Computed values

the CCHCO adsorbate on Ir(100) was studied in r2SCAN+rVV10//rev-vdW-DF2 (remark: the same calculation in rev-vdW-DF2 missed its lab check), where its reaction energy to form it from the gases CH4, H2O and H2 equals 3.77 eV.
The band of the O-H stretch of OH bonded to two Al (the higher in wavenumber of 2 such; one mode per cell) on a-Al2O3 surface at a coverage of 7.2 OH/nm² (in-plane cell area of 1.1 nm²) was studied in r2SCAN+rVV10 (remark: not checked against measurements; one small patch, and a learned potential made the glass), where its infrared band strength per cell for out-of-plane polarisation equals 28 km/mol.
Within G₀W₀@r2SCAN + r2SCAN+rVV10 relaxation energies, the Ti_{Al} defect in Al2AsSb in P-4m2 (ordered alloy) (remark: spin-orbit coupling matters here, and is left out; less sure for a partly filled d or f shell; not converged with the cell's size; not checked against measurements) is found to have a donor level (0/+) above Ev of 0.82 eV.
the breakup of surface-bound Mo(C6H6)(CO)3 into adsorbed Mo(CO)3 and C6H6 fragments on the (110) face of molybdenum already carrying 9.1 CO per square nanometer (in-plane cell area 1.75 nm²) was studied in harmonic transition-state theory on RPBE//rev-vdW-DF2 (remark: only an estimate, as no saddle converged; may be too fast, as any rise to the separated fragments isn't counted), where its lg(k_fwd/s⁻¹) at 200 °C equals -51.8, its lg(k_fwd/s⁻¹) at 300 °C equals -40.5, its lg(k_fwd/s⁻¹) at 400 °C equals -32.5 and its log10 of the reactive sticking probability at 300 °C, assuming no blocking by the layer equals -52.7.
The band of the symmetric Mo-O stretch of O bonded to In and Mo (one mode per cell) at the reacting site after the step O-H* + MoO2Cl2 → O-MoO2Cl* + HCl on hydroxylated bixbyite In2O3(111) surface with 3.4 bridging OH/nm² (in-plane cell area of 1.8 nm²) was studied in rev-vdW-DF2 (remark: the product may have lower forms), where its average bond length for the stretching mode equals 1.739 Å.
Within transition-state theory on r2SCAN+rVV10, the etch step *NbF3 + *F → NbF4(g) (the Nb is an adatom, and takes F from the terrace) on Nb(110) at a terrace loading of 0.8 F/nm² (surface area of 1.23 nm² per cell) (remark: not checked against measurements; a higher saddle may lie on the way; the products lie above the transition state) is found to have a lg(k/s⁻¹) for passage over the barrier at 25 °C of 6.3, a lg(k/s⁻¹) for passage over the barrier at 250 °C of 9.2 and a lg(k/s⁻¹) for passage over the barrier at 600 °C of 10.8.
a shorted capacitor of polar (Pca21) Hf0.5Zr0.5O2 (001) between Si-ended CoSi2(001) electrodes (8 cation planes thick, ordered alloy, fluorite-type CoSi2 strained to fit the film, abrupt single-domain model, polarization counted from cubic fluorite, with 1/2 O removed and 1/2 F added for each outermost cation at its top interface, polarized away from the top interface, planes counted from the interface that the polarization points away from) was studied in r2SCAN+rVV10 (remark: not checked against measurements; the electrode is strained by up to 5.1%), where its out-of-plane polar cation–anion displacement δz in cation plane 2 equals 0.29 Å, its out-of-plane polar cation–anion displacement δz in cation plane 3 equals 0.30 Å, its out-of-plane polar cation–anion displacement δz in cation plane 4 equals 0.30 Å, its out-of-plane polar cation–anion displacement δz in cation plane 5 equals 0.30 Å, its out-of-plane polar cation–anion displacement δz in cation plane 6 equals 0.31 Å and its out-of-plane polar cation–anion displacement δz in cation plane 7 equals 0.29 Å.
An O atom (bonded to 2 Ga and 2 Zn at 1.96 to 2.07 Å) in amorphous indium gallium zinc oxide with an atomic ratio of In:Ga:Zn = 1:1:2 (pristine, quenched model 7) was studied in LAK on r2SCAN geometries (remark: such values missed their lab check; a learned potential made the glass), where its nuclear quadrupole coupling constant C_Q of ¹⁷O equals 3.17 MHz.